1. orthorhombic CrMoRu (Imma, orthorhombic): HSE06 hybrid DFT calculated band gap 0.0 eV
2. tetragonal Mg2SeTe (P4/mmm, tetragonal): vdW-DF2 bulk modulus 46 GPa